We ran r2SCAN molecular dynamics on the recoil ejection of Cl from the surface of HCl-modified H-Si(110) (originally one H on each top Si, 1.6 HCl/nm² added) (kick along the outward normal to the Cl atom, which has 1 Cl-Si bond to the surface and is outermost, 1.25 nm² cell at 0 K, one trajectory after a recoil of 4.276 eV, the departing fragment being the kicked atoms with any ligands that hung on them, less any that have broken away) and found that its rise of the departing fragment (at 10.64 fs) is 0.50 Å, its rise of the departing fragment (at 23.34 fs) is 1.02 Å, its rise of the departing fragment (at 38.74 fs) is 1.52 Å, its rise of the departing fragment (at 69.54 fs) is 2.01 Å, its rise of the departing fragment (at 98.14 fs) is 2.50 Å and its rise of the departing fragment (at 159.74 fs) is 3.00 Å.